DFT results

- monoclinic Cd2HgSe3 (space group Cc, No. 9): DFT-HSE06 theoretical energy gap 0.93 eV